r2SCAN with half a core hole predicts that a random O atom in amorphous oxide with a metal composition of In:Ga:Zn = 4:2:3 (pristine structure) (remark: such values missed their lab check; a learned potential made the glass) has a center of gravity of the O K-edge absorption spectrum between 528 and 548 eV (broadened by 1 eV, calibrated against the measured peak of ZnO, lowest of 48 sites) of 538.33 eV, a highest O K-edge XAS centroid among 48 sites (528–548 eV window, 1 eV broadening, aligned to the experimental peak of ZnO) of 539.45 eV, a 1σ of the O K-edge XANES centroid (N = 48 sites) of 0.30 eV, a centre of gravity of the oxygen K-edge absorption spectrum in the range 528–548 eV (broadened by 1 eV, calibrated to the experimental ZnO peak), mean for the 4 sites with 2 In and 1 Ga nearest neighbours of 538.70 eV and a centre of gravity of the oxygen K-edge absorption spectrum in the range 528–548 eV (broadened by 1 eV, calibrated to the experimental ZnO peak), mean for the 4 sites with 2 In and 1 Zn nearest neighbours of 538.62 eV. LAK with a full core hole on r2SCAN geometries predicts that a hydroxyl's O at interstitial H (charge +1) in In-Zn-O in the amorphous phase (In:Zn at. ratio 1:1) (remark: such values missed their lab check; a learned potential made the glass; some sites aren't minima in HSE06; some sites include a lasting rearrangement of the glass) has a centre of gravity of the oxygen K-edge absorption spectrum in the range 528–548 eV (broadened by 1 eV, calibrated to the experimental ZnO peak), mean for the 9 sites with 2 In and 1 Zn nearest neighbours of 539.33 eV, a site-averaged O K-edge XANES centroid for O coordinated by 3 In (8 sites, range 528–548 eV, broadening 1 eV, aligned to the experimental ZnO peak) of 539.32 eV, a centre of gravity of the oxygen K-edge absorption spectrum in the range 528–548 eV (broadened by 1 eV, calibrated to the experimental ZnO peak), mean for the 6 sites with 1 In and 2 Zn nearest neighbours of 539.39 eV, a site-averaged O K-edge XANES centroid for O coordinated by 3 Zn (4 sites, range 528–548 eV, broadening 1 eV, aligned to the experimental ZnO peak) of 539.38 eV, an O K-edge onset shift relative to the same atom without the defect, averaged over 28 sites of 1.94 eV and a ΔE_onset (O K-edge XAS, same atom with defect minus without, min over 28 sites) of 1.03 eV. r2SCAN with half a core hole predicts that the O atom (of those within 4 Å) whose 1s level changes most at an O vacancy (charge 0) in amorphous In-Zn oxide (In:Zn = 1:2) (remark: such values missed their lab check; a learned potential made the glass; some sites may ionize in a larger cell; some sites aren't minima in HSE06; some sites include a lasting rearrangement of the glass) has a centre of gravity of the oxygen K-edge absorption spectrum in the range 528–548 eV (broadened by 1 eV, calibrated to the experimental ZnO peak), mean for the 3 sites with 1 In and 2 Zn nearest neighbours of 538.63 eV, a centre of gravity of the oxygen K-edge absorption spectrum in the range 528–548 eV (broadened by 1 eV, calibrated to the experimental ZnO peak), mean for the 9 sites with 1 In and 3 Zn nearest neighbours of 538.66 eV, an O K-edge onset shift relative to the same atom without the defect, averaged over 26 sites of -0.38 eV, a ΔE_onset (O K-edge XAS, same atom with defect minus without, min over 26 sites) of -1.05 eV, a shift of the O K-edge absorption threshold with respect to the same atom in the absence of the defect, maximum across 26 sites of 0.17 eV and an O K-edge onset shift std. dev. (1σ, 26 sites) of 0.30 eV.